We ran PBEsol on RhCo$_{4}$Ta$_{3}$ in #65 (remark: doubtful: the cell and its end members may not have kept one structure) and found that its energy relative to the composition-weighted average of Ta$_{3}$Rh$_{5}$ and Ta$_{3}$Co$_{5}$ in their Cmmm forms is 7.313 meV/atom.
We ran LDA on Rh$_{3}$Co$_{2}$Ta$_{3}$ in #65 (remark: doubtful: it includes the strain energy of another functional's geometry) and found that its energy relative to the composition-weighted average of Ta$_{3}$Rh$_{5}$ and Ta$_{3}$Co$_{5}$ in their Cmmm forms is 49.00 meV/atom.